{"formula": "Si", "case": "fluorine–gold complex (F_i–Au_Si), charge +1, spin 1/2, about Cs symmetry, nucleus: Si with 4 Si at 2.35 to 2.36 Å, 3.69 Å from the atom with the most spin, mean of 2 alike", "xc": "PBEsol on HSE06 geometries", "spin density integrated over the atom's Voronoi cell [electrons]": 0.020}
{"formula": "reaction SiH2* → SiH* + H* on Si-terminated ZrSi2(021) (axes c < a < b)", "xc": "harmonic transition-state theory on r²SCAN+rVV10//rev-vdW-DF2", "remark": "the same calculation in rev-vdW-DF2 missed its lab check on barriers", "decadic logarithm of the forward rate coefficient in s⁻¹ at 200 °C": 10.8, "decadic logarithm of the forward rate coefficient in s⁻¹ at 300 °C": 11.2, "decadic logarithm of the forward rate coefficient in s⁻¹ at 400 °C": 11.6, "log10 of the site-normalized backward rate constant in s⁻¹ at unit coverages, 300 °C": 5.8}
{"formula": "gaseous GaMe(CF3)", "case": "name: methyl(trifluoromethyl)gallium", "xc": "B2GP-PLYP-D3(BJ)//ωB97X-D3(BJ)", "remark": "not checked against measurements", "vertical ionisation energy (VIE) [eV]": 8.15, "ionization energy (adiabatic) [eV]": 6.98, "EA_v [eV]": 1.31, "EA_ad [eV]": 1.84, "vertical electron detachment energy of the anion [eV]": 2.24}
{"formula": "clean (111) surface of copper", "case": "reaction Hf(MeCp)2Me(OMe) → Hf(MeCp)2(OMe)* + Me* (Hf(MeCp)2Me(OMe) = methoxo(methyl)bis(methylcyclopentadienyl)hafnium) at a full inhibitor layer of butanethiol (bound by BuSH → C4H9S* + ½ H2; 6.1 per nm²), less one molecule per cell,, 1.48 nm² cell, gas at 10 Pa", "xc": "transition-state theory on r²SCAN+rVV10", "remark": "not checked against measurements; a lower path may exist; a surface atom is drawn up, over an unknown barrier; an unconfirmed saddle; with estimated vibrations", "Arrhenius activation energy of the reaction from the adsorbed state at 250 °C [eV]": 3.13, "log10 of the attempt frequency for reaction from the adsorbed state in s⁻¹ at 250 °C": 11.6, "log10 of the surface reaction rate constant relative to the adsorbed state, k in s⁻¹, T = 250 °C": -18.6, "base-10 logarithm of the per-site forward rate in s⁻¹ at 250 °C, assuming no reverse reaction": -28.0}
{"formula": "baddeleyite-type HfO2", "case": "vacancy–tin complex (V_O–Sn_Hf), in its lowest form at each charge", "xc": "DFT (r2SCAN)", "remark": "not checked against measurements", "minimum principal component of the elastic dipole tensor for q = 0 (positive = expansive) [eV]": -3.2, "second-largest principal component of the elastic dipole tensor for charge state 0 (positive if the defect expands the lattice) [eV]": 1.1, "elastic dipole tensor, max. principal value (q = 0, > 0 for expansion) [eV]": 2.6}
{"formula": "Ge", "sg": "Fd-3m", "case": "intrinsic stacking fault on (111), under 2% compressive biaxial strain in the plane, repeated every 46 Å", "xc": "HSE06 on r²SCAN geometries", "remark": "not checked against measurements; a shift away from the gap comes only from the repetition", "computed band-gap shrinkage [eV]": 0.013, "valence band maximum relative to that of the perfect crystal [eV]": 0.043, "conduction-band-edge shift with respect to the defect-free crystal, ΔE_CBM [eV]": 0.030}
{"formula": "rock-salt LuTe", "sg": "Fm-3m", "case": "r2SCAN structure", "xc": "hybrid DFT (HSE06)", "remark": "without dispersion, so weakly bound layers or chains may lie too far apart; the lattice has imaginary phonons at 295 K in one or more functionals", "average carrier speed at the Fermi level [×10⁵ m/s]": 9.77}
{"formula": "wurtzite-type ZnO with calcium substituted on 8.33% of the cation sites", "case": "stress-free, one quasi-random Zn44Ca4O48 cell", "xc": "r²SCAN+rVV10", "volume per cation [Å^3]": 24.13, "lattice parameter ratio c/a": 1.592, "u_avg (wurtzite internal parameter)": 0.3834}
{"formula": "the third intermediate in the aqueous cleavage of the Si-N bond of Si(OH)F2-NHSiH3 (a cluster model of silicon nitride) by F⁻", "case": "3 further explicit waters, etchant at 1 mol/L, associative path; at this point: adduct", "xc": "ωB97M-V/SMD//B3LYP-D4", "Si-N Wiberg bond order (bond to the leaving group)": 0.37, "q_IAO(central Si) [e]": 1.92, "IAO atomic charge on the departing N atom [e]": -0.93}
{"formula": "hexafluoroacetylacetone (enol) adsorbed on bare TiN(100)", "case": "coverage 0.86 per nm², reacted: split into C5H2O2F5 (on Ti) and F (on Ti), 1 C-F bond opened", "xc": "rev-vdW-DF2", "remark": "the same calculation in r2SCAN+rVV10 missed its lab check; other products may be lower", "ΔE_ads, reactive, from the gas phase (exothermic < 0) [eV]": -3.59}
{"formula": "second transition state in the aqueous cleavage of the Si-O bond of Si((CH2)3NH2)(OH)2-OSiH3 (a cluster model of a low-k film or a silane's monolayer) by water", "case": "3 further explicit waters, in pure water, associative path; at this point: H transfer", "xc": "B3LYP-D4/C-PCM", "Si-O bond distance (bond to the leaving group) [Å]": 1.749, "imaginary frequency (absolute value) [cm^-1]": 473}
{"formula": "reaction Ru(EtCp)(dmpd)* → Ru(CH3C(CH)CHC(CH2)CH3)(EtCp)* + H* on Ru(0001) precovered with 7.5 NH per nm²", "case": "1.59 nm² cell, dmpd: 2,4-dimethylpentadienyl", "xc": "RPBE//rev-vdW-DF2", "remark": "any barrier to entering the layer is left out", "transition-state level on the energy profile, with the gas-phase reactant as zero [eV]": 2.28}
{"formula": "amorphous InGaZnO4 (cooled at 3 K/ps)", "case": "O atom (bonded to 1 In and 2 Ga at 1.82 to 2.29 Å), defect-free, quenched sample 8", "xc": "HSE06 on r²SCAN geometries", "remark": "such values missed their lab check; a learned potential made the glass", "¹⁷O NMR quadrupolar coupling parameter C_Q [MHz]": 4.64}
{"formula": "BaPdSi", "sg": "P2_13", "case": "r2SCAN structure", "xc": "PBEsol + Boltzmann transport with a constant mean free path", "remark": "not checked against measurements", "transverse ordinary magnetoresistance Δρ/ρ0 (three-axis mean, B × mean free path = 100 T·nm) [%]": 0.98, "transverse ordinary magnetoresistance Δρ/ρ0 (three-axis mean, B × mean free path = 1000 T·nm) [%]": 51, "longitudinal orbital magnetoresistance Δρ/ρ at Bℓ = 100 T nm, averaged over three axes [%]": 0.42, "longitudinal orbital magnetoresistance Δρ/ρ at Bℓ = 1000 T nm, averaged over three axes [%]": 15}
{"formula": "aqueous cleavage of the Si-Si bond of Si(OSiH3)(SiH3)2-SiH3 (a cluster model of silicon under its native oxide) by HF", "case": "3 further explicit waters, etchant at 1 mol/L, associative path", "xc": "r²SCAN-D4/SMD//B3LYP-D4", "remark": "this method missed its lab check", "Gibbs free energy barrier at 25 °C (largest rise from the reactants or any preceding minimum) [kJ/mol]": 96.5, "log10 of the pseudo-first-order Eyring rate constant per bond in s⁻¹ at 25 °C and 1 mol/L etchant": -4.1}
{"formula": "NiAl", "sg": "Pm-3m", "case": "sulfur trapped by the aluminum vacancy, S next to 8 Ni and 6 Al, including the vacancy's formation, S taken from H2S with release of H2, removed Al referred to the pure element", "xc": "RPBE on rescaled r²SCAN geometries", "remark": "not checked against measurements", "solution energy E_sol excluding zero-point energy [eV]": 2.85, "zero-point-corrected dissolution energy (zero-point term from r²SCAN) [eV]": 2.73}